{"formula": "In2Al4Te5Se", "sg": "Cm, No. 8", "xc": "rev-vdW-DF2", "average electron effective mass [mₑ]": 0.21}